MS-B86bl run on RhIn5 (Pmma, orthorhombic) finished: density of states N(E) averaged over approximately E_F ± 0.4 eV = 0.353 states/eV per atom